Calculated properties

According to AM05, RuCuAl2 [R3m] has a density of states within about 0.2 eV of the Fermi level of 0.524 states/eV per atom, a Drude plasma energy (mean over directions) of 5.414 eV, a Drude plasma energy (in the basal plane) of 4.917 eV, a Drude plasma energy (along c) of 6.291 eV, a resistivity times mean free path, ρλ (mean over directions) of 9.812 10⁻¹⁶ Ω m² and a resistivity times mean free path, ρλ (in the basal plane) of 10.92 10⁻¹⁶ Ω m².
According to DFT (r2SCAN), hexagonal CuAuBa [P6̄m2, #187] has a phonon-limited resistivity at 300 K of 15.1 μΩ cm.
At the AM05 level, tetragonal MnHf₂ [I4/mmm, #139] shows a formation energy of -0.06 eV/atom.
According to hybrid DFT (HSE06), orthorhombic ordered W₀.₈Mo₀.₂ [Fmmm, #69] (ε_[010] = +2.4%, uniaxial) has a volume of 15.9 Å³/atom.
According to DFT (PBEsol), monoclinic MoLuO₄I [C2/m, #12] has a mean electron effective mass of 1.25 m_e.
Measurements on unstrained ZnTe (F-43m) find a static permittivity of 10.1 (300 K). At the DFT (PBEsol) level, zinc blende ZnTe ([001], [110] shear strain component = +3%) (remark: doubtful) shows a static dielectric constant of 11.5.
According to hybrid DFT (HSE06), cubic Li₆PO₅F [F4̄3m, #216] has a calculated band gap of 7.19 eV.
Experiment gives SnCdAg2S4 (phase not stated) a formation enthalpy of -383.3 kJ/mol (298 K). At the hybrid DFT (HSE06) level, stannite SnCdAg₂S₄ shows a formation energy of -0.44 eV/atom.